| crystal | space group | functional | remark | result |
|---|---|---|---|---|
| SnP | Cmcm | G₀W₀@r2SCAN | - | lifetime of electrons at 2 eV by G0W0 12.2 fs; inelastic mean free path of electrons at 2 eV by G0W0 9.4 nm; inelastic mean free path of electrons at 5 eV by G0W0 2.3 nm; lifetime of holes at 2 eV by G0W0 7.3 fs; inelastic mean free path of holes at 2 eV by G0W0 5.9 nm |
| WOF3 | P212121 | Boltzmann equation in r2SCAN+U | without scattering by spins | ratio of the lattice thermal conductivity in r2SCAN+U at 300 K in the best direction to that in the worst 1.5; lattice thermal conductivity in r2SCAN+U at 300 K in the worst direction 1.87 W/(m K); mean lattice thermal conductivity at 300 K by the Boltzmann equation in r2SCAN+U 2.41 W/(m K) |